- Ba2Bi2O2Te3 [No. 12], using the Ba2Bi2O2Se3 cell parameters: hybrid DFT (HSE06) calculated smallest direct gap 1.710 eV
- Ag2BrI [No. 101]: LC-ωPBE calculated smallest direct gap 7.778 eV
- aluminum arsenide AlAs, +2% equibiaxial strain in (111), other strain components zero: hybrid DFT (HSE06) calculated smallest direct gap 2.427 eV; vs experiment: unstrained AlAs (F-43m): smallest direct gap 3.0 eV (approximate)
- ZrAuGa [F-43m]: evGW@r²SCAN calculated smallest direct gap 1.132 eV